{"formula": "MnRu2PtNi4", "sg": "P4/mmm", "case": "on the lattice of MnFe2PtNi4", "xc": "mBEEF", "remark": "doubtful", "calculated band gap [eV]": 0.00}
{"formula": "SiBr4", "sg": "I-43m", "case": "at 1 GPa", "xc": "PBEsol+D3(BJ)", "hole mass (harmonic mean over directions) [m_e]": 1.345}
{"formula": "CdAl₄Sb₄Se", "sg": "R3m, rhombohedral", "case": "uniaxially strained by +2.4% along [112̄0], zero transverse strain", "xc": "HSE06", "calculated band gap [eV]": 1.43}
{"formula": "PdNi2Si2", "sg": "I4/mmm", "xc": "rSCAN", "density of states within about 0.2 eV of the Fermi level [states/eV per atom]": 0.562}
{"formula": "Mn2Co3PtNi2", "sg": "Pmm2", "xc": "PBEsol", "remark": "without LO-TO splitting", "highest zone-center phonon frequency [cm⁻¹]": 291}
{"formula": "Nb5Re2", "sg": "R-3m", "xc": "PBEsol", "volume [Å³ per atom]": 16.5}
{"formula": "cubic perovskite barium titanium oxide", "case": "at 4 GPa", "xc": "GW (G₀W₀@PBEsol)", "calculated band gap [eV]": 3.21, "expt.": "BaTiO3 (Pm-3m) at ambient pressure: band gap 3.41 eV (thermal gap from high-temperature equilibrium conductivity (above 600 C), conductivity minimum vs PO2)"}
{"formula": "FeCo₂PtNi₄", "sg": "Pmmm, orthorhombic", "xc": "v2-sregTM", "density of states within about 0.2 eV of the Fermi level [states/eV per atom]": 0.767, "spin polarisation near the Fermi level [%]": -59.13, "largest spin moment on one atom [μB]": 2.818}
{"formula": "Ga2AlB2P5", "sg": "R3m", "case": "+2% uniaxial strain along [0001]", "xc": "TM", "calculated band gap [eV]": 0.68}
{"formula": "Cu2CdPbS3Te", "sg": "Cm", "xc": "r2SCAN", "density of states within about 0.2 eV of the Fermi level [states/eV per atom]": 0.252, "shear modulus (Hill average) [GPa]": 18.89, "Young's modulus (Hill average) [GPa]": 51.19, "Poisson's ratio (Hill average)": 0.355, "longitudinal speed of sound in a polycrystal [km/s]": 3.814, "transverse speed of sound in a polycrystal [km/s]": 1.810}
{"formula": "Cd₇ZnS₇Se", "sg": "R3m, rhombohedral", "xc": "Stillinger-Weber (force field)", "remark": "without LO-TO splitting", "highest zone-center phonon frequency [cm⁻¹]": 423}
{"formula": "CsRbNaAs", "sg": "P6₃mc, hexagonal", "xc": "r2SCAN", "mean electron effective mass [electron masses]": 0.16}
{"formula": "CaPbSn₂O₆", "sg": "Fm3̄m, cubic", "xc": "LDA", "remark": "doubtful: it includes the strain energy of another functional's geometry", "formation energy [eV per atom]": -1.99}
{"formula": "FePd₂Cu", "sg": "I4/mmm, tetragonal", "case": "+−+− spin arrangement", "xc": "r2SCAN", "net magnetic moment [μB per atom]": 0.00}
{"formula": "BaFeSbO₆", "sg": "P312, trigonal", "case": "magnetic moments reversed on every other (101̄0) plane", "xc": "OFR2", "remark": "doubtful: it includes the strain energy of another functional's geometry", "energy relative to the ferromagnetic start [meV per Fe atom]": -11.34}
{"formula": "Pt2In", "sg": "P63/mmc", "case": "at 5 GPa", "xc": "PBEsol", "volume [Å³ per atom]": 16.2}
{"formula": "YAlO3", "sg": "Pnma", "case": "+1% biaxial strain in the (100) plane", "xc": "r2SCAN", "longest distance from O to its first shell of neighbours [Å]": 1.917, "strain normal to the (100) plane [%]": -0.817}
{"formula": "RhNi₄", "sg": "I4/mmm, tetragonal", "case": "under biaxial strain of -2% in the (001) plane", "xc": "PBEsol", "density of states within about 0.2 eV of the Fermi level [states/eV per atom]": 1.579, "spin polarisation near the Fermi level [%]": -53.44, "largest spin moment on one atom [μB]": 0.658, "orbital moment of the most magnetic element [μB]": 0.047, "energy relative to the unstrained cell [meV/atom]": 8.793, "mean in-plane stress, positive in tension [GPa]": -6.515}
{"formula": "HfVIr6", "sg": "Fm-3m", "xc": "MS1", "remark": "doubtful: it includes the strain energy of another functional's geometry", "formation energy [eV per atom]": -0.66}
{"formula": "LiZrNiIn", "sg": "P4/nmm", "xc": "PBEsol", "remark": "without LO-TO splitting", "highest zone-center phonon frequency [cm⁻¹]": 398}
{"formula": "Ruddlesden–Popper K3Cd2F7", "sg": "I4/mmm", "xc": "WC", "volume [Å³ per atom]": 17.7}
{"formula": "HfNbCPb", "sg": "P3̄m1, trigonal", "xc": "SOGGA", "density of states within about 0.2 eV of the Fermi level [states/eV per atom]": 0.402}
{"formula": "Ca2In", "sg": "Cmcm", "case": "at 4.5 GPa", "xc": "PBEsol+D3(BJ)", "remark": "doubtful: the cell's symmetry or starting geometry may have kept it from a lower structure", "density of states within about 0.2 eV of the Fermi level [states/eV per atom]": 0.685}
{"formula": "Cd₂HgSe₃", "sg": "P3m1, trigonal", "xc": "r2SCAN+D4", "volume [Å³ per atom]": 28.9}